ordered Ge0.7Si0.3 (R3m), +1.6% biaxial strain in the (11-20) plane / DFT-HSE06 / atomic volume 23 Å^3/atom